DFT (r2SCAN) gives tetragonal Mg2ZnSn (P4/mmm) a field gradient Vzz (Mg) of 0.08 ×10²¹ V/m², a field gradient's asymmetry (Mg) of 0.23, a quadrupole coupling size (Mg) of 0.388 MHz, a highest NQR line (Mg) of 0.115 MHz, a field gradient Vzz (Zn) of -0.99 ×10²¹ V/m² and a field gradient's asymmetry (Zn) of 0.00.

r²SCAN + spin-orbit coupling predicts that monoclinic CuGaOS (P2_1/c) has a valence spin splitting of 0.00 meV, a valence spin splitting coefficient α of 0.00 eV Å, a conduction spin splitting of 0.00 meV and a conduction spin splitting coefficient α of 0.00 eV Å.

DFT (r2SCAN) predicts that rhombohedral DyCd2SbO6 (R3) has a mean electron mass of 0.30 m_e.

DFT (r2SCAN) gives rhombohedral Li4Ho3TmS8 (R-3m) an energy of formation of -2.13 eV/atom.

r²SCAN+rVV10 gives tetragonal BaAu2Bi2 (P4/nmm) a mean Bader charge (Ba) of 1.34 e, a mean Bader charge (Au) of -0.77 e and a mean Bader charge (Bi) of 0.10 e.

r²SCAN+U gives monoclinic SrLa2Fe3O9 (P2_1/c) a volume of 11.9 Å³/atom.

DFT (r2SCAN) gives La3Mg7Ge4 (C2/m) a states at the Fermi level per eV per atom of its element (La 5d) of 0.90, a states at the Fermi level per eV per atom of its element (La 4f) of 0.053, a states at the Fermi level per eV per atom of its element (Ge 4s) of 0.016 and a states at the Fermi level per eV per atom of its element (Ge 4p) of 0.085.

DFT (r2SCAN) gives hexagonal YMnC2 (P6_3/mmc) a volume of 12.4 Å³/atom.

DFT (r2SCAN) predicts that cubic MoMn2Co (Fm-3m) has a volume of 12.8 Å³/atom.

DFT (r2SCAN) gives NiPtZn2 (Fm-3m) a permittivity at 633 nm (ε1) of -1.5 and a permittivity at 633 nm (ε2) of 13.

r²SCAN+rVV10 predicts that tetragonal SrLaSe2 (P4/mmm) has a reflectance (450 nm) of 9 %, a reflectance (550 nm) of 9 %, a reflectance (633 nm) of 15 % and a reflectance (650 nm) of 15 %.

r²SCAN+rVV10 shifted to the HSE06 gap gives monoclinic Tl2TiI4Cl2 (C2/m) a refractive index at 589 nm (at 34° from a) of 2.84, a refractive index at 589 nm (at 42° from c) of 3.13 and a refractive index at 589 nm (along b) of 3.50.

r²SCAN+rVV10 gives orthorhombic BaSrMnSe3 (Pnma) an elastic constant (C44) of 21.3 GPa, an elastic constant (C55) of 27.7 GPa and an elastic constant (C66) of 24.8 GPa.

DFT (r2SCAN) gives tetragonal Fe2IrCu (P4/mmm) a states at Fermi level with spin-orbit coupling of 0.58 per eV per atom and a cohesive energy with spin-orbit coupling of 4.88 eV/atom.

hybrid DFT (HSE06) gives monoclinic RbK2CrF8 (P2/m) a calculated least direct gap of 3.39 eV.

r²SCAN+U gives orthorhombic Sr2Mo2O5N (Pmmm) an energy of formation of -2.25 eV/atom.